Simulation summary

Mo3Co2NiSi3 (P3m1); WC; N(E) within ~0.2 eV of E_F: 0.606 states/eV per atom
carbon diselenide (CSe₂) (Pbcn); TASK (remark: doubtful); conduction-band effective mass: 1.68 m_0